According to r2SCAN, an O vacancy with extra N near the Si(001)/SiO2 interface, model 3 (0.3 Å into the Si from interface 1) (remark: one site in one model; includes a wider rearrangement of the stack; its depth differs with its charge; the same calculation in HSE06 missed its lab check) has a +1/-1 trap level above the silicon valence band edge of 0.26 eV.
At the HISS level, a (V_O + 2H) defect near the interface of Si4O5N2 with the Si(001) substrate (0.6 Å into the amorphous Si4O5N2 from interface 1) (remark: one site in one model; one charge is only metastable; the same calculation in HSE06 missed its lab check) shows a +2/+1 trap level above the silicon valence band edge of -0.12 eV, a +2/0 trap level above the silicon valence band edge of -1.05 eV and a +1/0 trap level above the silicon valence band edge of -1.97 eV.
According to HSE06, a V_Si–H complex near the interface of HfO2 on Si(001) (3.1 Å into the Si from interface 1, the upper (001) face of Si against HfO2) (remark: one site in one model; the passivant doesn't stay bonded at the defect; includes a wider rearrangement of the stack; the defect moves or rebonds away from this site; its depth differs with its charge; this method missed its lab check) has a +2/+1 trap level above the silicon valence band edge of 0.72 eV, a +2/0 trap level above the silicon valence band edge of 0.82 eV and a +1/-1 trap level above the silicon valence band edge of 0.83 eV.
At the r2SCAN level, interstitial H near the interface of HfSiO4 on Si(001) (0.2 Å into the amorphous HfSiO4 from interface 1, the upper (001) face of Si against HfSiO4, bonded to 1 Hf + 1 Si at charge +1, bonded to 1 Si at charge -1) (remark: one site in one model; one charge is only metastable; includes a wider rearrangement of the stack; not converged with the cell's size; the same calculation in HSE06 missed its lab check) shows a +1/-1 trap level above the silicon valence band edge of 0.93 eV.
According to r2SCAN, nitrogen vacancy (V_N) in the vicinity of the Si3N4/Si(001) interface (0.5 Å into the Si from interface 2, at a site bonded to 3 Si) (remark: one site in one model; one charge is only metastable; the carrier is trapped on other atoms nearby; its rebonding leaves an atom further out short of a bond; the same calculation in HSE06 missed its lab check) has a +1/0 trap level above the silicon valence band edge of -0.19 eV.